First-principles data

r²SCAN+rVV10 run on wurtzite AlN doped with 33.3% La on the cation sites, (0001)-oriented film at 0% biaxial strain, single Al₃₂La₁₆N₄₈ special quasirandom structure finished: cell volume normalised by the number of cation sites = 26.68 Å^3, c/a ratio = 1.599, ū (cell-averaged internal parameter) = 0.3830, mean in-plane stress (tensile positive) = 0.0 GPa
r²SCAN+rVV10 run on Pca2₁ ZrO₂ with 6.25% Sr on cation sites and compensating vacancies on 3.12% of O sites, dopants filling adjacent cation planes perpendicular to the b axis in turn, Zr₃₀Sr₂O₆₂ cell at zero stress, most favorable ferroelectric switching path found without constraints in 32 formula units finished: cell volume per cation at the saddle point = 34.20 Å^3, calculated band gap (at the transition state) = 3.95 eV